HISS run on onefold-coordinated O dangling bond (one Si neighbour) near the interface of SiO2 on Si(111), model 2, 0.7 Å into the amorphous SiO2 from interface 2 (remark: one site in one model; the same calculation in HSE06 missed its lab check) finished: trap energy E_T − E_V for the 0/-1 transition, referenced to the Si valence band = 0.33 eV